{"formula": "Cu2HgSiSe2Te2", "sg": "C2, no. 5", "case": "Sb(Te), substitution level 1/8", "xc": "DFT (PBEsol)", "substitution energy E_sub [eV]": 0.71}
{"formula": "InGaAsSb", "sg": "Pmm2, no. 25", "xc": "DFT-LDA", "computed band gap Eg [eV]": 0.00}
{"formula": "Ba3Al2Sn2 (1 0 0)", "sg": "Immm, no. 71", "case": "6.9 Å thick", "xc": "r2SCAN meta-GGA", "mean NN distance [Å]": 3.042, "geometric slab thickness excluding atomic radii [Å]": 4.730, "smallest interatomic separation [Å]": 2.487}
{"formula": "SnSi4C", "sg": "Imm2, no. 44", "case": "V(Sn)^0, 30 atoms/cell", "xc": "DFT-LDA", "N(E) within ~0.4 eV of EF [states/eV per atom]": 0.185}
{"formula": "gallium tantalate", "sg": "I41md, no. 109", "xc": "DFT (PBEsol)", "V/N [Å3/atom]": 10.9}
{"formula": "Cs2CaCdI6", "sg": "P-3m1", "case": "(10-10) surface, 7.1 Å film", "xc": "DFT (PBEsol)", "valence band maximum below the vacuum level [eV]": 5.46}
{"formula": "MgNbCo2", "case": "(110)-oriented slab, approximately 11 Å thick, with In on the outermost Mg sites", "xc": "HSEsol", "magnetization M [μ_B/atom]": 0.46}
{"formula": "NiAgCu2", "sg": "R3m", "case": "(11-20) surface, 6.6 Å film", "xc": "DFT (PBEsol)", "work function Φ [eV]": 4.49}
{"formula": "stannite-type CZTSe", "case": "Sc(Sn), substitution level 1/4", "xc": "HSE06 hybrid DFT", "remark": "doubtful: it includes the strain energy of another functional's geometry", "substitution energy E_sub [eV]": -2.26}
{"formula": "Ba2SiO2S2 (0 1 0)", "sg": "P21/m, no. 11", "case": "9.1 Å thick", "xc": "r2SCAN+D4", "computed minimum vertical band gap [eV]": 3.644}
{"formula": "Si2Se", "case": "freestanding sheet", "xc": "SCAN", "valence band maximum below the vacuum level [eV]": 4.97}
{"formula": "K4NaLiB2P4", "sg": "Cm, no. 8", "xc": "DFT-LDA", "alloy formation enthalpy from the C2/m parent compounds K2NaBP2 and K2LiBP2 [meV atom⁻¹]": 4.395}
{"formula": "TiVO4", "sg": "Imm2", "xc": "SOGGA", "largest local magnetic moment (spin contribution) [μB]": 0.913}
{"formula": "InGa5Al2N8", "sg": "P3m1", "case": "neutral Cu interstitial, 48-atom cell, from the pure elements", "xc": "MACE-MPA-0 (machine-learned potential)", "E_form [eV]": 3.57}
{"formula": "Np2NSb", "sg": "R-3m", "xc": "MACE-MPA-0 (machine-learned potential)", "bulk modulus K [GPa]": 84}
{"formula": "ScPtGe", "sg": "Pnma, no. 62", "case": "Pt(Ge)^0, 24 atoms/cell", "xc": "SOGGA", "N(E) within ~0.4 eV of EF [states/eV per atom]": 0.494}
{"formula": "PdAg4Sn", "sg": "C2/m", "case": "(010) surface, 4.3 Å film", "xc": "HSE12s", "remark": "doubtful: it includes the strain energy of another functional's geometry", "specific surface energy [J/m^2]": 0.77}
{"formula": "Ba2Ga3Si", "sg": "Fmmm", "case": "neutral Ga vacancy (site 1 of 2), 24-atom cell", "xc": "r2SCAN meta-GGA", "N(E) within ~0.4 eV of EF [states/eV per atom]": 0.516}
{"formula": "kesterite copper zinc germanium sulfide", "case": "Sc(Zn), substitution level 1/5", "xc": "r2SCAN meta-GGA", "substitution energy E_sub [eV]": -1.28}
{"formula": "K4BeP2 (11-20)", "sg": "R-3m, no. 166", "case": "5.5 Å thick", "xc": "r2SCAN meta-GGA", "specific surface energy [J/m^2]": 0.28}
{"formula": "Co2HfSi2", "sg": "I4/mmm, no. 139", "case": "Al(Si), substitution level 1/10", "xc": "r2SCAN meta-GGA", "a-axis lattice constant [Å]": 3.716, "c [Å]": 9.560, "average distance from the impurity site to the 5 nearest atoms [Å]": 2.294, "volumetric strain based on volume per atom [%]": 1.026}
{"formula": "Cs2K2ZnBiSb", "sg": "R3m, no. 160", "xc": "r2SCAN meta-GGA", "V/N [Å3/atom]": 48.4}
{"formula": "TiW2Al9", "sg": "Fmmm, no. 69", "xc": "EAM (force field)", "transverse wave speed cT in a polycrystalline solid [km/s]": 2.238, "elastic Debye temperature θD [K]": 293.5}
{"formula": "Ti2Ta2NbRu5", "sg": "P4/mmm, no. 123", "xc": "DFT (PBEsol)", "N(E) within ~0.4 eV of EF [states/eV per atom]": 0.643}